## barium ruthenium germanide BaRuGe3 (I4mm, No. 107)
DFT-r2SCAN results
crystallographic density Dx: 7.07 g cm⁻³
decomposition energy (negative if stable): 120 meV atom⁻¹
E_coh: 4.39 eV per atom
electronic density of states at the Fermi level N(EF): 0.54 per eV per atom